Calculated properties

Formula & Symmetry & Theory & Result \\
\hline
TiNa$_2$GeO$_5$ & P4/nmm & r2SCAN & gap slope with pressure 25.5 meV/GPa; calculated gap slope with log volume -2.31 eV; calculated least direct gap slope with log volume -2.31 eV; hydrostatic bulk modulus 90.6 GPa \\
Sn$_3$Ir$_2$Sc$_3$ & P$\bar{6}$2m & r2SCAN & permittivity at 633 nm (ε1) -2.3; permittivity at 633 nm (ε2) 17 \\
InPd$_2$Sc$_2$ & Immm & r2SCAN & width of hyperbolic range 0.00 eV; mean interband ε2 from 800 to 2500 nm 27 \\
C$_{18}$H$_{15}$BrF$_3$NO & P1 & r2SCAN+rVV10 & formation energy -0.25 eV/atom \\